Calculated properties

r2SCAN meta-GGA predicts that B at the (221)[1-10] Σ9 STGB of fcc Cu (interstitial, 2.61 solute atoms per nm²) has a minimum B-Cu internuclear distance of 2.03 angstrom, a net Bader charge of the B solute atom of -0.34 e and an extra boundary-normal displacement of the grains compared with the clean boundary (positive = expansion) of 0.13 angstrom.